Simulation summary

Calculations on the solute Zn on the (111) surface of Cu (Fm-3m) (unreconstructed, with the B step (close-packed, with a triangular microfacet), on the vicinal (332) surface with terraces 11.7 Å wide, one Zn per 7.6 Å of step, with Zn as an adatom on the terrace, in an hcp hollow) with PBEsol (remark: converged only to about 0.04 eV) yield a work function change relative to the clean surface of -0.35 eV.